DFT results

## Nb4V2Si5(110) surface (Ibam, No. 72)
DFT-r2SCAN results
surface energy: 2.03 J/m2

## K4Si23(100) surface (Pm-3n, No. 223)
DFT-r2SCAN results
surface energy: 0.71 J/m2

## AgCuHgGeTe4 (I-4), (112) surface
DFT-r2SCAN results
surface energy: 0.34 J/m2

## LiMn3O6(100) surface (C2/c, No. 15)
DFT-r2SCAN results
surface energy: 1.11 J/m2

## LaPd2Al2(001) surface (P4/nmm, No. 129)
DFT-r2SCAN results
surface energy: 1.31 J/m2

## Dy3GaS6 (Cmc21), (221) surface
r2SCAN+rVV10 results
surface energy: 0.76 J/m2

## Ni7Al (Fm-3m), (111) surface
DFT-r2SCAN results
surface energy: 2.07 J/m2

## VW3(110) surface (Immm, No. 71)
DFT-r2SCAN results
surface energy: 3.71 J/m2

## Sc2MoO6 (P321), (10-11) surface
DFT-r2SCAN results
surface energy: 0.98 J/m2

## ZrIrBi(331) surface (F-43m, No. 216)
DFT-r2SCAN results
remark: may be polar
surface energy: 1.65 J/m2

## K2PtSe2(011) surface (Immm, No. 71)
r2SCAN+rVV10 results
surface energy: 0.36 J/m2

## Mg8In (C2/m), (20-1) surface
DFT-r2SCAN results
surface energy: 0.62 J/m2